Q: What does r²SCAN with HSE06 band edges give for the point defect v_Ga in luzonite Ga₀.₇₅Al₀.₂₅As (remark: further charges may be stable)?
A: The transition level ε(+1/+3) measured from the VBM is 0.26 eV, the transition level ε(+1/+3) measured down from the CBM is 1.40 eV, the transition level ε(−1/+1) measured from the VBM is 0.26 eV, the transition level ε(−1/+1) measured down from the CBM is 1.40 eV, the transition level ε(−2/−1) measured from the VBM is 0.68 eV and the transition level ε(−2/−1) measured down from the CBM is 0.98 eV.